Computed values

Formula & Symmetry & Functional & Result \\
\hline
Co$_2$Ni & No. 141 & r2SCAN & Ni atomic magnetic moment μ(Ni) 0.70 Bohr magnetons \\
TiNiH$_3$ & No. 63 & r2SCAN & closest Ni–H contact distance 1.61 Å; closest Ti–H contact distance 1.98 Å \\
KZrPS$_5$ & No. 12 & HSE06 & theoretical E$_g$ 2.7 eV \\
V$_8$AlGe$_2$ & No. 12 & r2SCAN & Ge NQCC (absolute value) 17.7 MHz; highest Ge NQR frequency 2.78 MHz \\